Calculated properties

Cs2LiCrBr6 (P-3m1) | r²SCAN+rVV10 | largest atomic moment: 2.84 μB | magnetisation: 0.00 T | lead of parallel spins over the best other order: -2 meV per magnetic atom
Mn5Ga3Al2 (P4/mmm) | r2SCAN | largest atomic moment: 3.44 μB | magnetisation: 0.00 T | size of the spin polarisation at Fermi level: 0.0 % | lead of parallel spins over the best other order: -61 meV per magnetic atom
RuVO$_{2}$F$_{6}$ (Pc, no. 7) | r²SCAN+U | largest atomic moment: 1.22 μB | magnetisation: 0.00 T | lead of parallel spins over the best other order: -287.5 meV per magnetic atom
Tl$_{2}$CuBeCl$_{6}$ (P2$_{1}$/m, no. 11) | r²SCAN+rVV10 | largest atomic moment: 0.57 μB | lead of parallel spins over the best other order: -1 meV per magnetic atom
Ti$_{8}$Co$_{16}$Ga$_{3}$Ge$_{4}$C$_{2}$ (R$\bar{3}$m, no. 166) | r2SCAN | largest atomic moment: 1.22 μB | magnetisation: 0.45 T | size of the spin polarisation at Fermi level: 100 % | lead of parallel spins over the best other order: 114 meV per magnetic atom
PbFeO(BO$_{3}$) (Pnma, no. 62) | r²SCAN+U | largest atomic moment: 3.95 μB | magnetisation: 0.00 T | lead of parallel spins over the best other order: -39 meV per magnetic atom
Ba3Fe3O8 (P-3m1) | r2SCAN (remark: the magnetic order is undecided) | largest atomic moment: 3.75 μB | magnetisation: 0.22 T | size of the spin polarisation at Fermi level: 100 % | lead of parallel spins over the best other order: -190 meV per magnetic atom
CuFe2TiO6 (P1) | r²SCAN+U | largest atomic moment: 3.92 μB | magnetisation: 1.02 T | lead of parallel spins over the best other order: -52 meV per magnetic atom